Computed values

At the r2SCAN meta-GGA level, a silicon-on-hafnium substitution neighboring a silicon-on-hafnium substitution in monoclinic HfO2 in P21/c (N↑ − N↓ equivalent to 1 μB at q = +1 and 0 μB at q = 0) (remark: the host also self-traps holes; such energies were too low in their lab check) shows a vertical optical transition energy for hole ionization at q = +1 of 1.76 eV.
According to DD-PBE0 on HSE06 geometries, La on Al's site next to a vacancy of O in alpha-Al2O3 in R-3c (charge +1, spin 1/2, about C1 symmetry, nucleus: Al with 5 O at 1.81 to 1.96 Å, with the most spin) has a ²⁷Al quadrupolar coupling constant of 2.82 MHz and a spin-up minus spin-down electron count in the atom's Voronoi cell of 0.261 electrons.
At the transition-state theory on PBEsol with r2SCAN+rVV10's prefactor level, a single Mn adatom on Mo(211) (remark: the same calculation in r2SCAN+rVV10 missed its lab check on barriers; the prefactor is assumed, and may be tenfold off) shows a per-path rate constant for adatom exchange with a surface atom at 25 °C of 1e-11 s⁻¹, a per-path rate constant for adatom exchange with a surface atom at 100 °C of 5.3e-07 s⁻¹, a per-path rate constant for adatom exchange with a surface atom at 250 °C of 0.12 s⁻¹ and a per-path rate constant for adatom exchange with a surface atom at 400 °C of 120 s⁻¹.
According to harmonic transition-state theory on r2SCAN+rVV10//rev-vdW-DF2, SiHF* → SiH* + F* on Si/Ti-terminated Ti5Si3(0001) (remark: the same calculation in rev-vdW-DF2 missed its lab check on barriers; run without spin, with rev-vdW-DF2's change with spin added; the program warned about an electronic state; the barrier may be too low, as DFT didn't follow the whole path) has a lg(k_fwd/s⁻¹) at 200 °C of 10.6, a lg(k_fwd/s⁻¹) at 300 °C of 11.0, a lg(k_fwd/s⁻¹) at 400 °C of 11.3 and a log10 of the reverse reaction rate per site in s⁻¹ at unit coverages and 300 °C of 2.0.